Q: What does r2SCAN meta-GGA give for SrZrN₂ (space group I4₁/amd, #141)?
A: The volume is 14.8 Å³/atom.

Q: What does the RPA on the volume (on r²SCAN's orbitals) give for Th₄Ge₃Se (space group I4/mmm, #139)?
A: The volume by the RPA is 27.12 Å³ per atom.